Computed values

| compound | space group | theory | result |
|---|---|---|---|
| LiSi2O2(AsO4) | C2/c, no. 15 | r2SCAN | mean Bader atomic volume of lithium 3.1 Å^3; mean Bader atomic volume of silicon 2.8 Å^3; mean Bader atomic volume of arsenic 12.9 Å^3; mean Bader atomic volume of oxygen 14.5 Å^3 |
| Ba5Pt2Au2 | Cmce, no. 64 | r2SCAN | mean Bader atomic volume of barium 28.9 Å^3; mean Bader atomic volume of platinum 36.5 Å^3; mean Bader atomic volume of gold 42.9 Å^3 |
| SrRuO4F | C2/m, no. 12 | r2SCAN | mean Bader atomic volume of strontium 17.2 Å^3; mean Bader atomic volume of ruthenium 11.2 Å^3; mean Bader atomic volume of oxygen 17.6 Å^3; mean Bader atomic volume of fluorine 16.3 Å^3 |
| Ca4InGe | C2/c, no. 15 | r2SCAN | mean Bader atomic volume of calcium 18.2 Å^3; mean Bader atomic volume of indium 74.2 Å^3; mean Bader atomic volume of germanium 40.9 Å^3 |
| Sr2MgAg | P4/mmm, no. 123 | r2SCAN | mean Bader atomic volume of strontium 23.6 Å^3; mean Bader atomic volume of magnesium 44.0 Å^3; mean Bader atomic volume of silver 41.2 Å^3 |
| Ni3Al2B2 | Cmmm, no. 65 | r2SCAN | mean Bader atomic volume of nickel 13.8 Å^3; mean Bader atomic volume of aluminum 5.9 Å^3; mean Bader atomic volume of boron 8.0 Å^3 |
| Sr2Pt4Sn3Ge | P-4m2 | r2SCAN | mean Bader atomic volume of strontium 18.9 Å^3; mean Bader atomic volume of platinum 26.5 Å^3; mean Bader atomic volume of tin 20.6 Å^3; mean Bader atomic volume of germanium 18.7 Å^3 |
| Ba3(SeO3)2Br2 | C2/c | r2SCAN | mean Bader atomic volume of barium 25.2 Å^3; mean Bader atomic volume of selenium 17.5 Å^3; mean Bader atomic volume of bromine 40.3 Å^3; mean Bader atomic volume of oxygen 16.4 Å^3 |